DFT results

MnP3O9 (Pccn) was studied in r²SCAN+U shifted to the HSE06 gap, where its index of refraction along a at a wavelength of 589 nm equals 1.63, its refractive index for 589 nm light polarised parallel to the b-axis equals 1.70 and its real part of the refractive index for E ∥ c at 589 nm equals 1.72.
Au5Sb (#123) was studied in r²SCAN, where its Au 5d orbital occupancy per atom equals 9.7, its barycentre of the filled part of the Au 5d band referenced to the Fermi energy equals -4.41 eV, its Sb 5s orbital occupancy per atom equals 1.9, its barycentre of the filled part of the Sb 5s band referenced to the Fermi energy equals -9.32 eV, its Sb 5p orbital occupancy per atom equals 3.3 and its barycentre of the filled part of the Sb 5p band referenced to the Fermi energy equals -4.44 eV.
Within r²SCAN+rVV10, Sn3As4 (#215) is found to have a bulk modulus B of 44.9 GPa.
Tl3BiPa2O9 (#164) was studied in r²SCAN, where its distance to the convex hull equals 63 meV per atom, its cohesive energy equals 5.38 eV per atom, its ρ equals 9.79 g/cm3 and its SOC-corrected formation energy equals -2.205 eV per atom.
Zr6C2N (#162) was studied in r²SCAN, where its unscreened plasma energy of the conduction electrons equals 3.21 eV, its lowest principal unscreened plasma frequency equals 2.74 eV, its position of the lowest plasmon resonance equals 16.51 eV, its solar energy absorption of an opaque layer equals 53 %, its luminous transmittance T_lum for a 10 nm thin film equals 38 % and its width of the photon-energy range with hyperbolic dispersion equals 0.00 eV.
Within r²SCAN+rVV10 shifted to the HSE06 gap, Sr2SiSe4 (#11) is found to have a refractive index for 589 nm light polarised parallel to the b-axis of 2.41, an index of refraction for 589 nm light polarized perpendicular to the bc-plane of 2.41 and a real part of the refractive index for E ∥ c at 589 nm of 2.45.
Within r²SCAN, K2Cr2US6 (C2/m) is found to have a shortest Cr–S bond length of 2.46 angstrom, a shortest U–S bond length of 2.68 angstrom and a shortest K–S bond length of 3.12 angstrom.
Within r²SCAN, Pb2OsO5(OH) (Cm) is found to have an average osmium spin moment with its induced spin polarisation included of 0.90 μB.